First-principles data

Calculations on Te at the S position (TeS) (site 1 of 2) in TaHf₂S₄Se₂ (P3̄m1, trigonal) (Te doping level: 25%) with MS1 yield a near-Fermi-level density of states (DOS, window half-width ≈ 0.4 eV) of 0.334 states/eV per atom.
With HSE12, we obtain for a 2D sheet of In₂Te₅(II) (C2/c, monoclinic) (2 monolayers) a VBM depth below vacuum of 5.6 eV.
With HSE06+D3(BJ), we obtain for a sheet of TaGeTe4 (Cmc21) (2 layers) a near-Fermi-level density of states (DOS, window half-width ≈ 0.2 eV) of 0.349 states/eV per atom.
With LDA+U, we obtain for Zn at the vanadium position (Zn_V) in V₂MgO₆ (C2/m, monoclinic) (1 of 6 replaced) (remark: doubtful: the run may have ended in a false, metastable or unconverged electronic or spin state) a M_tot per cell of 1 μB and a highest spin moment of any atom of 0.500 μB.
Calculations on Ni at the Pt position (Ni_Pt) (site 1 of 5) in ZnPt₁₄V (P4/mmm, tetragonal) (1 of 28 replaced) with PBEsol yield a near-Fermi-level density of states (DOS, window half-width ≈ 0.4 eV) of 1.121 states/eV per atom, a spin polarization ratio near the Fermi energy of -3.74 %, a M_tot per cell of 0.517 μB and a highest spin moment of any atom of 0.377 μB.
With r2SCAN, we obtain for Al₂Ta₃W₃ (Pmm2, orthorhombic) a bulk modulus of 224 GPa.
With LDA, we obtain for Bi₂In₂Ca (P6₃/mmc, hexagonal) a calculated E_g of 0.0 eV.
With PET-MAD-S 1.6 (machine-learned potential), we obtain for the (101̄0) face of Ru₃V (P6₃/mmc, hexagonal) (slab thickness = 14.0 Å) a surface energy σ of 2.7 J/m2.